## AgCuAl2 [I-4m2]
HSE results
remark: without LO-TO splitting
highest-frequency Γ mode without LO–TO splitting: 301 cm^-1

## hexagonal close-packed nickel
CHGNet 0.3.0 (machine-learned potential) results
remark: without LO-TO splitting
highest-frequency Γ mode without LO–TO splitting: 290 cm^-1

## MgHfPd2 [Fm-3m], +3% biaxial strain in the (111) plane
AM05 results
remark: without LO-TO splitting
highest-frequency Γ mode without LO–TO splitting: 286 cm^-1

## Cd3SSe2TeZn [Cm], ε_[010] = +2%, uniaxial
GGA-PBEsol results
remark: without LO-TO splitting
highest-frequency Γ mode without LO–TO splitting: 266 cm^-1